Calculated properties

Task: estimate the optB88-vdW//r²SCAN+rVV10 result for the reaction OH* + aniline → NHPh* + H2O on (3 OH + 1 H₂O) per 4 top Ga atoms on GaN(0001) (surface cell area 1.05 nm²) (remark: r2SCAN+rVV10 missed its lab check on barriers; other bonds change too; the polar slab has an unscreened field; the slab has a lower form).
Answer: activation barrier from the adsorbed state 1.27 eV and apparent barrier (transition state vs. separated reactants) 0.44 eV

Q: What does r2SCAN give for polar orthorhombic Hf₀.₅Zr₀.₅O₂ (space group 29) with a cation-site Ge fraction of 6.25% ((001)-oriented film, ε = -2% (biaxial), one Hf₁₅Zr₁₅Ge₂O₆₄ special quasirandom structure, monodomain, x1 along the long cell axis, x3 along P referenced to fluorite) (remark: not checked against measurements)?
A: The 33 component of the piezoelectric stress tensor e is -1.05 C/m², the 31 component of the piezoelectric stress tensor e is -1.80 C/m², the 32 component of the piezoelectric stress tensor e is -1.90 C/m², the 15 component of the piezoelectric stress tensor e is -0.26 C/m² and the 24 component of the piezoelectric stress tensor e is 0.84 C/m².

Q: What does scalar-relativistic Hartree-Fock give for the Se–Te pair (neutral atoms, isolated) (lowest electronic state found, relative to the separated-atom limit) (remark: not checked against measurements)?
A: The pair potential V(r) at r = 1.3 Å is 62.35 eV, the pair potential V(r) at r = 1.4 Å is 41.71 eV, the pair potential V(r) at r = 1.5 Å is 27.34 eV, the pair potential V(r) at r = 1.6 Å is 17.34 eV, the pair potential V(r) at r = 1.8 Å is 5.816 eV and the pair potential V(r) at r = 2 Å is 0.820 eV.

Q: What does r2SCAN give for a Zn atom (bonded to 4 O; 3.90 Å from the defect) at an O vacancy (charge +2; the missing O was bonded to 1 In and 3 Zn; nearest metals Zn at 2.0 Å, Zn at 2.2 Å, In at 2.4 Å, Zn at 2.7 Å and Zn at 3.3 Å) in amorphous In-Zn oxide (In:Zn = 1:2) (remark: not checked against measurements; a learned potential made the glass; includes a lasting rearrangement of the glass; without the cell's charged background, about 0.2 eV higher per unit of positive charge; with the core hole its sign may differ)?
A: The initial-state zinc 1s core-electron binding energy minus its mean value in the film without defects is -0.09 eV and the Zn 1s binding energy shift in the initial-state approximation, relative to the same atom without the defect is 0.12 eV.

Q: What does RPBE//rev-vdW-DF2 give for the reaction MoO2N* → MoON* + O* on Mo/N-terminated β-Mo2N(001)?
A: The reaction barrier measured from the adsorbed reactant is 1.27 eV.

Q: What does r²SCAN+rVV10 give for an O atom (bonded to H and O) of intact adsorbed H2O2 on bare Cu(111) surface (adsorbed at an areal density of 1.14/nm²) (remark: at best metastable, as a reacted form is lower)?
A: The interatomic distance between bonded O and H atoms is 0.98 Å, the r(O-O) is 1.46 Å and the perpendicular height above the outermost heavy atom of the adsorbate-free substrate is 2.9 Å.

Task: estimate the PBEsol ΔSCF on r²SCAN+rVV10 geometries result for a C atom (in C9H24HfN3O3; bonded to 2 H, N and C; one of 2 alike) of the adsorbed product of the step O-Hf(NEtMe)3* + O3 → O-Hf(NEtMe)2(NMeCHMe-OOOH)* (earlier: Hf(NEtMe)4 binds at O-H and loses NEtMe as HNEtMe) on monoclinic HfO₂(1̄11) hydroxylated to 2.3 bridged and 2.3 terminal OH groups/nm² (adsorbed at an areal density of 0.76/nm²) (remark: its lab check passed, but had no case like this; the product may have lower forms).
Answer: E_B(C 1s) (adsorbate-free surface E_vac = 0, calibrated to one experimental line) 290.75 eV

Q: What does transition-state theory on optB88-vdW//r²SCAN+rVV10 give for the reaction Hf(NMe2)4 → Hf(NMe2)3* + NMe2* (Hf(NMe2)4 = tetrakis(dimethylamido)hafnium) at a full inhibitor layer of 3-hexyne (bound by hexyne → C6H9* + ½ H2; 3.4 per nm²), less one molecule per cell, on pristine Co(0001) (1.47 nm² periodic slab, gas held at 10 Pa) (remark: not checked against measurements; from a constrained structure, not a true saddle; with estimated vibrations)?
A: The log10 of the rate constant from the adsorbed state in s⁻¹ at 250 °C is -12.0.

Task: estimate the transition-state theory with Eckart tunneling on PBE0-D3(BJ)//ωB97X-D3(BJ) result for the gas-phase reaction MoOF4 + Si(OH)2(OSiH3)2 → Mo(OSi(OH)(OSiH3)2)(OH)F4 (second reactant: a molecular model of a geminal silanol; surface modeled: silica) (remark: not checked against measurements).
Answer: log10 of the high-pressure-limit rate constant (cm³ molecule⁻¹ s⁻¹) at 100 °C -26.9, log10 of the high-pressure-limit rate constant (cm³ molecule⁻¹ s⁻¹) at 200 °C -24.8, log10 of the high-pressure-limit rate constant (cm³ molecule⁻¹ s⁻¹) at 300 °C -23.3 and log10 of the high-pressure-limit rate constant (cm³ molecule⁻¹ s⁻¹) at 400 °C -22.3

Q: What does ωB97M-V/SMD//B3LYP-D4 with no outer waters give for [RuF₅(H₂O)]- (solvent: water) (geometry: octahedral, multiplicity: 3)?
A: The ε_HOMO is -9.724 eV, the LUMO energy (may be a diffuse state) is -1.337 eV, the implicit solvation energy is -311.1 kJ/mol and the dipole moment μ about the centre of mass is 9.78 D.

Q: What does r²SCAN+rVV10 give for the reaction [C4H10O2Si]H* + Ru(EtCp)2 → [C4H10O2Si]Ru(EtCp)* + EtCpH (Ru(EtCp)2 = bis(ethylcyclopentadienyl)ruthenium) at a full inhibitor layer of butyltrihydroxysilane (bound by Si(nBu)(OH)3 + H* → SiC4H11O2* + H2O; 2.8 per nm²) on non-crystalline SiO₂ with 4.1 surface OH groups per square nanometer (surface cell area 1.45 nm²) (remark: not checked against measurements; one patch of a glass that a learned potential made; the slab has a lower form)?
A: The apparent barrier (transition state vs. separated reactants) is 1.11 eV, the activation barrier from the adsorbed state is 1.99 eV, the energy change of reaction from isolated reactants to adsorbed products is 0.24 eV and the ΔE_rxn (separated reactants → separated products) is 1.83 eV.

Task: estimate the optB88-vdW//rev-vdW-DF2 result for the reaction Rh(EtCp)* → Rh* + (EtCp)* on Rh(211) (remark: the same calculation in rev-vdW-DF2 missed its lab check; an earlier saddle may be higher).
Answer: reaction barrier measured from the adsorbed reactant 0.55 eV

Q: What does r2SCAN give for interstitial H in amorphous In-Ga-Zn oxide (In:Ga:Zn = 2:1:3) (charge -1, with H bonded to Zn at 1.55 Å, Zn at 1.75 Å, Zn at 1.92 Å, and 2.13 Å from the nearest O) (remark: a learned potential made the glass; this method's wavenumbers just missed their lab check)?
A: The top harmonic frequency among the H vibrations is 2003 cm^-1 and the Bader net charge on hydrogen is -0.42 e.

Task: estimate the r²SCAN+rVV10 result for the etch step (*N)2(*NH)HfF + HF(g) + H2O(g) → (*N)2HfF2···*NH2 + H2O(g) (HF adding across the Hf-N back bond (to *NH), with H2O as the proton's relay; Hf in place of the reacting Si atom; the site also has a dative bond to *NH) on β-Si₃N₄(0001) surface with 6.0 NH₂ groups and 6.0 NH groups per nm² (cell area 1.50 nm²) (remark: this method missed its lab check on barriers).
Answer: activation energy from the adsorbed state 0.44 eV, E(TS) − E(separated reactants) -0.96 eV, transition-state energy relative to the adsorbed products 1.27 eV and overall E_a (max. rise from any state to a later one, incl. desorption) 0.50 eV

Q: What does LAK on r²SCAN geometries give for an O atom (bonded to 1 In, 1 Ga and 2 Zn at 1.82 to 2.32 Å) in a-In–Ga–Zn–O with cation ratio In:Ga:Zn = 5:1:6 (sample 1, generated by quenching, no defect introduced) (remark: such values missed their lab check; a learned potential made the glass)?
A: The C_Q(¹⁷O) is -2.12 MHz.

Q: What does ωB97M-V//PBE0-D3(BJ) give for the gas-phase reaction CoCp2 + NH3 → CoCp(NH2) + CpH (remark: not checked against measurements; a ground state's spin is unsure; the products need a change of spin; the barrier from the reactants' complex may be much higher)?
A: The ΔH^‡ at 298 K for one step, referenced to isolated reactants is 140.8 kJ/mol, the ΔG‡ (298 K, 1 bar), one step, relative to separated reactants is 184 kJ/mol, the ΔG‡ (500 K, 1 bar), one step, relative to separated reactants is 214 kJ/mol and the ΔG‡ (700 K, 1 bar), one step, relative to separated reactants is 244 kJ/mol.

Q: What does RPBE + transition-state theory with r²SCAN vibrations give for an iridium adatom on the (100) face of fcc iridium (unreconstructed) (remark: the same calculation in r2SCAN missed its lab check)?
A: The decimal logarithm of the defect diffusivity in cm²/s at 300 °C is -7.4, the decimal logarithm of the surface diffusion product δD_s in cm³/s at 100 °C is -25.6, the decimal logarithm of the surface diffusion product δD_s in cm³/s at 300 °C is -20.0 and the decimal logarithm of the surface diffusion product δD_s in cm³/s at 400 °C is -18.5.

Q: What does rev-vdW-DF2 give for Ta substituting for one Si atom at a depth of 1.5 Å in Si-terminated CoSi₂(111)?
A: The height of the tantalum atom over the uppermost atoms of the pristine surface is -1.28 Å, the Ta off-centering distance is 0.18 Å, the nearest-neighbor Ta–Co distance is 2.35 Å, the nearest-neighbor Ta–Si distance is 2.64 Å, the net charge on tantalum (Bader partitioning) is 1.15 e and the maximum host-atom displacement is 0.18 Å.

Q: What does r²SCAN-D4//ωB97X-D3(BJ) give for gaseous TiCl3(NEt2) (name: trichloro(diethylamido)titanium) (remark: not checked against measurements; the ion is at best metastable)?
A: The AIE is 8.30 eV.

Q: What does rev-vdW-DF2 give for hydrogen adatom on the clean TiC (100) surface (areal density of adsorbates: 0.82 nm⁻²)?
A: The shortest bond length between an H atom of the adsorbate and an C atom of the surface is 1.13 Å.

Q: What does HSE06 ΔSCF on r²SCAN geometries give for an O atom (neighbours Ga at 1.89 Å (which has 4 O), Zn at 1.97 Å (4 O), Ga at 2.01 Å (5 O), In at 2.23 Å (5 O); 3.13 Å from the defect) at an O vacancy (charge +2; the missing O was bonded to 2 In and 1 Zn; nearest metals In at 2.2 Å, In at 2.5 Å, Zn at 2.7 Å, Ga at 3.4 Å and Ga at 3.5 Å) in amorphous In-Ga-Zn oxide (In:Ga:Zn = 1:3:2) (remark: not checked against measurements; a learned potential made the glass; includes a lasting rearrangement of the glass; without the cell's charged background, about 0.2 eV higher per unit of positive charge)?
A: The O 1s core-level shift (CLS) from the mean O binding energy in the pristine film is 0.78 eV.

Q: What does r²SCAN+rVV10 give for the reaction Ti(hfac)3* + F* → Ti vacancy + TiF(hfac)3(g) at a top Ti atom (originally bonded to 4 O and 2 F) on fluorinated anatase TiO₂ (101) slab with 10.3 F atoms per square nanometre (1.16 nm² supercell) (remark: not checked against measurements; a state may be metastable; crowded by its periodic images; the last uptake includes an O atom's return to its site)?
A: The energy required for desorption of the etch product is 2.56 eV.

Q: What does ωB97M-V//r²SCAN+rVV10 give for OH adsorbed on hydroxylated monoclinic ZrO2(-111), with 4.5 bridging OH per nm² (non-dissociative adsorption, θ = 0.75 nm⁻²) (remark: not checked against measurements)?
A: The adsorption energy, negative when adsorption is favourable is -1.35 eV.

Task: estimate the LAK result for the lithium nickel nitride Li₅Ni₃N₃ in P6̄2m (remark: not checked against measurements).
Answer: S_F, summed over both spins 26.5 Å⁻², Fermi velocity averaged over the Fermi surface 6.16 ×10⁵ m/s and Fermi-level DOS per atom 0.301 states/(eV atom)